isolated neutral Na–Ca diatomic system, minimum-energy electronic state among those found by scalar-relativistic r²SCAN => ΔE from the lowest to the next-lowest electronic configuration found at R = 2 Å 0.48 eV, ΔE from the lowest to the next-lowest electronic configuration found at R = 2.2 Å 0.33 eV, ΔE from the lowest to the next-lowest electronic configuration found at R = 2.4 Å 0.10 eV, ΔE from the lowest to the next-lowest electronic configuration found at R = 2.6 Å 0.12 eV, ΔE from the lowest to the next-lowest electronic configuration found at R = 2.8 Å 0.31 eV, ΔE from the lowest to the next-lowest electronic configuration found at R = 3 Å 0.47 eV